Calculated properties

## solid Zn(C11H25NPSe)2 (C11H25NPSe has SMILES CC(C)N=P([Se-])(C(C)(C)C)C(C)(C)C), molecular crystal, space group P21
rev-vdW-DF2 results
mean Zn-Se bond length: 2.565 Å
mean Zn-N bond length: 1.983 Å
shortest intermolecular C-H contact: 2.69 Å
shortest intermolecular H-H contact: 2.15 Å
shortest intermolecular C-C contact: 3.40 Å